Computed values

1. low-density a-InGaZnO4 model with ρ = 5.53 g·cm⁻³, Ga atom (neighbours O at 1.79, 1.86, 1.91 and 1.92 Å; nearest metal Zn at 2.84 Å), defect-free quenched configuration #6: r2SCAN (remark: not checked against measurements; a learned potential made the glass) Ga 1s binding energy shift without final-state effects, relative to the Ga average in the defect-free film 0.27 eV
2. non-crystalline In-Ga oxide of metal composition In:Ga = 1:1, Ga atom (bonded to 5 O; to 4 O without the defect; 2.58 Å from the defect) at interstitial H (charge -1; as H on metal; nearest metals In at 1.9 Å, In at 2.0 Å, Ga at 2.6 Å, In at 2.9 Å and Ga at 3.4 Å): r2SCAN (remark: not checked against measurements; a learned potential made the glass; usually not the lowest form at this charge; includes a lasting rearrangement of the glass; without the cell's charged background, about 0.2 eV higher per unit of positive charge; with the core hole its sign may differ) Ga 1s binding energy shift without final-state effects, relative to the Ga average in the defect-free film 0.24 eV, initial-state gallium 1s core-electron binding energy minus that of the same atom without the defect 0.27 eV
3. In-Ga-Zn oxide (amorphous, 2:1:1 metal atomic ratio), Ga atom (bonded to 4 O; 2.66 Å from the defect) at interstitial H (charge -1; as a hydroxyl; nearest metals Ga at 2.4 Å, Ga at 2.7 Å, In at 2.7 Å, Ga at 2.8 Å and Ga at 3.1 Å): r2SCAN (remark: not checked against measurements; a learned potential made the glass; the structure isn't a minimum in HSE06; it may ionize in a larger cell; metals trap two of the electrons, and in HSE06 such forms are almost never as stable as charge +1; without the cell's charged background, about 0.2 eV higher per unit of positive charge; with the core hole its sign may differ) Ga 1s binding energy shift without final-state effects, relative to the Ga average in the defect-free film -0.28 eV, initial-state gallium 1s core-electron binding energy minus that of the same atom without the defect -0.15 eV
4. Ga2O3 (amorphous), Ga atom (bonded to 4 O; 2.96 Å from the defect) at an O vacancy (charge +2; the missing O was bonded to 2 Ga; nearest metals Ga at 2.4 Å, Ga at 2.7 Å, Ga at 3.0 Å, Ga at 3.3 Å and Ga at 3.5 Å): r2SCAN (remark: not checked against measurements; a learned potential made the glass; without the cell's charged background, about 0.2 eV higher per unit of positive charge; with the core hole its sign may differ) Ga 1s binding energy shift without final-state effects, relative to the Ga average in the defect-free film 0.31 eV, initial-state gallium 1s core-electron binding energy minus that of the same atom without the defect 0.32 eV
5. In-Ga-Zn oxide (amorphous, 1:3:2 metal atomic ratio), Ga atom (with a share of the trapped electrons; neighbours O at 1.88, 1.91 and 1.91 Å; nearest metal In at 2.60 Å; 4.47 Å from the defect) at interstitial H (charge -1; as a hydroxyl; nearest metals Zn at 2.4 Å, In at 2.7 Å, Ga at 2.7 Å, Zn at 2.7 Å and In at 2.8 Å): r2SCAN (remark: not checked against measurements; a learned potential made the glass; metals trap two of the electrons, and in HSE06 such forms are almost never as stable as charge +1; includes a lasting rearrangement of the glass; without the cell's charged background, about 0.2 eV higher per unit of positive charge; with the core hole its sign may differ) Ga 1s binding energy shift without final-state effects, relative to the Ga average in the defect-free film -0.14 eV, initial-state gallium 1s core-electron binding energy minus that of the same atom without the defect -0.36 eV
6. amorphous In-Ga-Zn oxide (In:Ga:Zn = 1:4:1), Ga atom (bonded to 4 O; 3.04 Å from the defect) at an O vacancy holding two H (charge +2; as one H on metal and a hydroxyl; the missing O was bonded to 3 Ga; nearest metals Ga at 1.8 Å, Ga at 2.4 Å, Ga at 2.8 Å, Ga at 2.9 Å and Ga at 3.1 Å): r2SCAN (remark: not checked against measurements; a learned potential made the glass; without the cell's charged background, about 0.2 eV higher per unit of positive charge; with the core hole its sign may differ) Ga 1s binding energy shift without final-state effects, relative to the Ga average in the defect-free film -0.25 eV, initial-state gallium 1s core-electron binding energy minus that of the same atom without the defect 0.02 eV
7. In-Ga-Zn oxide (amorphous, 5:1:3 metal atomic ratio), Ga atom (bonded to 4 O; 2.95 Å from the defect) at interstitial H (charge -1; as a hydroxyl; nearest metals Zn at 2.5 Å, Zn at 2.6 Å, Zn at 2.6 Å, In at 2.9 Å and In at 2.9 Å): r2SCAN (remark: not checked against measurements; a learned potential made the glass; metals trap two of the electrons, and in HSE06 such forms are almost never as stable as charge +1; includes a lasting rearrangement of the glass; without the cell's charged background, about 0.2 eV higher per unit of positive charge; with the core hole its sign may differ) Ga 1s binding energy shift without final-state effects, relative to the Ga average in the defect-free film -0.04 eV, initial-state gallium 1s core-electron binding energy minus that of the same atom without the defect 0.02 eV
8. In-Ga-Zn oxide (amorphous, 4:2:3 metal atomic ratio), Ga atom (bonded to 4 O; 3.49 Å from the defect) at interstitial H (charge +1; as a hydroxyl; nearest metals In at 2.6 Å, In at 2.7 Å, Zn at 2.9 Å, In at 3.2 Å and In at 3.3 Å): r2SCAN (remark: not checked against measurements; a learned potential made the glass; without the cell's charged background, about 0.2 eV higher per unit of positive charge; with the core hole its sign may differ) Ga 1s binding energy shift without final-state effects, relative to the Ga average in the defect-free film -0.01 eV, initial-state gallium 1s core-electron binding energy minus that of the same atom without the defect 0.03 eV